Computed values

| crystal | functional | remark | singlet energy relative to the triplet [kJ/mol] |
|---|---|---|---|
| gaseous Mo(SiHCl2)I3 | PW6B95-D3(BJ)//ωB97X-D3(BJ) | the singlet is spin-contaminated, so the true gap may be twice this | 30.8 |
| gaseous Ni(N(CH3)2)Cl | PBE0-D3(BJ)//ωB97X-D3(BJ) | the singlet is spin-contaminated, so the true gap may be twice this | 34.3 |